Calculated properties

HSE06 ΔSCF on r2SCAN+rVV10 geometries gives a surface Ga atom (bonded to 5 O, and to Cl of the adsorbate; 1.7 Å below the adsorbate-free surface's top heavy atom) beside reacted HCl (split into Cl (on Ga) and H (on O)) on hydroxylated (010) face of beta-Ga₂O₃ bearing 5.8 terminal and 5.8 bridging OH groups per square nanometer (coverage 0.73 × 10¹⁴ cm⁻²) (remark: its lab check passed, but had no case like this; other products may be lower) a Ga 2p3/2 CLS relative to the substrate component of -0.01 eV.
HSE06 ΔSCF on r2SCAN+rVV10 geometries predicts that a Ga atom (in C2H6Ga; bonded to 2 C, and to 2 N of the surface) of the adsorbed product of the step N-H* + GaMe3 → N-GaMe2* + CH4 on GaN(101̄0) with one NH₂ adsorbed at each top-layer Ga site and one H at each top-layer N site (coverage 1.01 × 10¹⁴ cm⁻²) (remark: not checked against measurements; the product may have lower forms) has a ΔBE(Ga 2p3/2) relative to Ga bonded to 3 C in GaMe3(g) of -2.14 eV.